ZrRuFeSn (space group F-43m), +2.4% uniaxial strain along [110] | r2SCAN+rVV10 | average volume per atom 16 Å^3/atom
sodium fluorotitanate (space group P-31m, #162) | r2SCAN+D3(BJ)-ATM | ΔH_f -3.5 eV/atom
ordered Mg0.2Cd0.6Zn0.2Te (space group R3m, #160) | DFT (PBEsol) (remark: without LO-TO splitting) | highest phonon wavenumber at q = 0 (without LO–TO splitting) 267 cm^-1
Fe-Ru-Ga compound Fe3RuGa12 (space group Amm2, #38) | r2SCAN+rVV10 | average volume per atom 16 Å^3/atom
Sr2RuAgN (space group P4/mmm) | PET-OMAD-S (machine-learned potential) | Hill-averaged shear modulus G_H 36.69 GPa | aggregate Young's modulus Y (VRH) 93.47 GPa | elastic stiffness coefficient c11 110.6 GPa | elastic stiffness coefficient c12 16.60 GPa | elastic stiffness coefficient c13 29.31 GPa | elastic stiffness coefficient c33 328.2 GPa
Mg-Ti-Ir-In compound MgTiIrIn (space group F-43m, #216) | SCAN+rVV10 | reciprocal of the direction-averaged inverse hole effective mass 0.663 m0
BeZn3S4 (space group P-4m2) | PET-OMAD-S (machine-learned potential) | ΔH_f -0.9 eV/atom
Ta-Rh-Co-Zn compound TaRhCoZn (space group I-4m2, #119), at 5 gigapascals | MACE-MPA-0 (machine-learned potential) | lowest optical-branch frequency at the BZ center (negative for an imaginary mode) 124.3 cm^-1
MgZnCdO3 (space group P1) | r2SCAN meta-GGA | reciprocal of the direction-averaged inverse hole effective mass 0.801 m0 | maximum zone-centre phonon frequency ω_max of the modelled cell 551.5 cm^-1 | energy relative to the composition-weighted average of MgZn2O3 and MgCd2O3 in their Cc forms 7.246 meV atom⁻¹
ordered Ga0.5Al0.5Te0.125Se0.875 (space group P3m1, #156) | r2SCAN+D3(BJ) | cell length a 3.790 Å | cell length c 32.69 Å | mass density 4.358 g/cc | average nearest-neighbor distance 2.464 Å | shortest bond length from Ga to its first coordination sphere 2.419 Å | d_max from Ga to its first coordination shell 2.587 Å
BiSbSe2Te (space group P2_1/m, #11), at 2 gigapascals | r2SCAN+rVV10 | average volume per atom 29 Å^3/atom
copper aluminum sulfide (Cu3AlS4) (space group I-42m, #121) | DFT (PBEsol) | elastic stiffness coefficient c33 119.5 GPa | elastic stiffness coefficient c44 35.94 GPa | polycrystalline Poisson's ratio ν (Hill average) 0.383 | speed of sound (longitudinal, polycrystalline) 5.509 km/s | transverse acoustic velocity v_T in polycrystalline form 2.397 km/s | θ_D from the mean sound velocity 310.3 K